Calculated properties

- orthorhombic AlVO<sub>4</sub> (space group #63): r2SCAN+rVV10 frequency of the softest optical mode at the Brillouin-zone center 191 cm-1, wavenumber of the highest vibrational mode at the Brillouin zone center with TO–LO splitting 1061 cm-1, average polar-mode frequency ⟨ω⟩ 436 cm-1
- cubic Pd<sub>3</sub>AgH (space group #221): PBE frequency of the softest optical mode at the Brillouin-zone center 127 cm-1, highest Γ-point phonon frequency without LO–TO splitting 279 cm-1
- Ba2Zn3Se (space group R-3m): r2SCAN+rVV10 frequency of the softest optical mode at the Brillouin-zone center 40 cm-1, highest Γ-point phonon frequency without LO–TO splitting 315 cm-1
- hexagonal ZrRuAs: PBEsol frequency of the softest optical mode at the Brillouin-zone center 26 cm-1, highest Γ-point phonon frequency without LO–TO splitting 268 cm-1
- hexagonal Sr<sub>2</sub>IrSiC<sub>6</sub> (space group #187): PBEsol frequency of the softest optical mode at the Brillouin-zone center 59 cm-1, highest Γ-point phonon frequency without LO–TO splitting 1465 cm-1
- rhombohedral ordered Hg<sub>0.5</sub>Cd<sub>0.5</sub>S (space group #166): r2SCAN+rVV10 frequency of the softest optical mode at the Brillouin-zone center 57 cm-1, wavenumber of the highest vibrational mode at the Brillouin zone center with TO–LO splitting 405 cm-1
- monoclinic CsPbBiS<sub>3</sub> (space group #11): r2SCAN+rVV10 frequency of the softest optical mode at the Brillouin-zone center 32 cm-1, wavenumber of the highest vibrational mode at the Brillouin zone center with TO–LO splitting 255 cm-1, average polar-mode frequency ⟨ω⟩ 60 cm-1
- KAsF6 (space group F-43m): r2SCAN+rVV10 frequency of the softest optical mode at the Brillouin-zone center 56 cm-1, wavenumber of the highest vibrational mode at the Brillouin zone center with TO–LO splitting 730 cm-1
- monoclinic VSbO<sub>4</sub> (space group #15): r2SCAN+rVV10 frequency of the softest optical mode at the Brillouin-zone center -67 cm-1, wavenumber of the highest vibrational mode at the Brillouin zone center with TO–LO splitting 990 cm-1
- hexagonal NaBaP (space group #189): r2SCAN+rVV10 frequency of the softest optical mode at the Brillouin-zone center 70 cm-1, wavenumber of the highest vibrational mode at the Brillouin zone center with TO–LO splitting 263 cm-1, average polar-mode frequency ⟨ω⟩ 159 cm-1
- rhombohedral RbLiSn<sub>2</sub>Te<sub>3</sub> (space group #160): r2SCAN+rVV10 frequency of the softest optical mode at the Brillouin-zone center 43 cm-1, wavenumber of the highest vibrational mode at the Brillouin zone center with TO–LO splitting 350 cm-1
- rhombohedral Bi2Te3 (space group R-3m): r2SCAN+rVV10 frequency of the softest optical mode at the Brillouin-zone center 38 cm-1, wavenumber of the highest vibrational mode at the Brillouin zone center with TO–LO splitting 146 cm-1, average polar-mode frequency ⟨ω⟩ 66 cm-1
- hexagonal CaGa<sub>2</sub>P<sub>2</sub> (space group #194): r2SCAN+rVV10 frequency of the softest optical mode at the Brillouin-zone center 60 cm-1, wavenumber of the highest vibrational mode at the Brillouin zone center with TO–LO splitting 366 cm-1
- monoclinic HgSn<sub>2</sub>Br<sub>6</sub> (space group #12): r2SCAN+rVV10 frequency of the softest optical mode at the Brillouin-zone center 24 cm-1, wavenumber of the highest vibrational mode at the Brillouin zone center with TO–LO splitting 179 cm-1, average polar-mode frequency ⟨ω⟩ 40 cm-1
- monoclinic CsGaSe<sub>3</sub> (space group #14): r2SCAN+rVV10 frequency of the softest optical mode at the Brillouin-zone center 25 cm-1, wavenumber of the highest vibrational mode at the Brillouin zone center with TO–LO splitting 278 cm-1
- tetragonal LiYSb<sub>2</sub> (space group #129): r2SCAN frequency of the softest optical mode at the Brillouin-zone center 55 cm-1, highest Γ-point phonon frequency without LO–TO splitting 360 cm-1
- tetragonal Ta<sub>2</sub>B (space group #140): r2SCAN frequency of the softest optical mode at the Brillouin-zone center -150 cm-1, highest Γ-point phonon frequency without LO–TO splitting 570 cm-1
- orthorhombic TlCl (space group #63): r2SCAN+rVV10 frequency of the softest optical mode at the Brillouin-zone center 24 cm-1, wavenumber of the highest vibrational mode at the Brillouin zone center with TO–LO splitting 179 cm-1, lowest principal static relative permittivity 16.69
- orthorhombic SmSCl (space group #59): r2SCAN+rVV10 frequency of the softest optical mode at the Brillouin-zone center 29 cm-1, wavenumber of the highest vibrational mode at the Brillouin zone center with TO–LO splitting 349 cm-1, lowest principal static relative permittivity 6.40
- monoclinic RbB<sub>2</sub>F<sub>7</sub> (space group #8): r2SCAN+rVV10 frequency of the softest optical mode at the Brillouin-zone center -36 cm-1, wavenumber of the highest vibrational mode at the Brillouin zone center with TO–LO splitting 1308 cm-1
- hexagonal LiEr<sub>3</sub>SiS<sub>7</sub> (space group #173): r2SCAN+rVV10 frequency of the softest optical mode at the Brillouin-zone center 47 cm-1, wavenumber of the highest vibrational mode at the Brillouin zone center with TO–LO splitting 570 cm-1, average polar-mode frequency ⟨ω⟩ 151 cm-1
- monoclinic Ta<sub>2</sub>O<sub>4</sub>(TeO<sub>3</sub>) (space group #5): r2SCAN+D4 frequency of the softest optical mode at the Brillouin-zone center 56 cm-1, wavenumber of the highest vibrational mode at the Brillouin zone center with TO–LO splitting 971 cm-1, lowest principal static relative permittivity 19.63
- rhombohedral RbGeBr<sub>3</sub> (space group #161): r2SCAN+rVV10 frequency of the softest optical mode at the Brillouin-zone center -19 cm-1, wavenumber of the highest vibrational mode at the Brillouin zone center with TO–LO splitting 204 cm-1
- monoclinic AlPO<sub>4</sub> (space group #9): r2SCAN+rVV10 frequency of the softest optical mode at the Brillouin-zone center 26 cm-1, wavenumber of the highest vibrational mode at the Brillouin zone center with TO–LO splitting 1244 cm-1